formula & case & method & remark & W 4f7/2 core-level binding energy relative to EF (calibrated against one experimental peak) [eV] & tungsten 4f7/2 core-electron binding energy shift (ΔCEBE) from the same level in the substrate [eV] \\
\hline
clean W(110) & surface W atom (bonded to 10 W, and to Al of the adsorbate; level with the adsorbate-free surface's top heavy atom; one of 3 alike) beside the adsorbed product of the step AlMe* → Al* + Me* (earlier: AlMe3 monomer dissociates at its bond to Me, then the fragment gives Me to the face), coverage 0.88 per nm² & PBEsol ΔSCF on r2SCAN+rVV10 geometries & its lab check passed, but had no case like this; the product may have lower forms & 30.99 & -0.40 \\